r2SCAN gives Si [Fd-3m] (under a constant hydrostatic pressure of 4 GPa, in shear on (111) along [11-2], other stresses relaxed, stress and strain counted from the hydrostatic state) a shortest Si-Si distance (among the unstrained crystal's neighbours, at the highest stress) of 2.31 Å and a longest Si-Si distance (among the unstrained crystal's neighbours, at the highest stress) of 2.37 Å.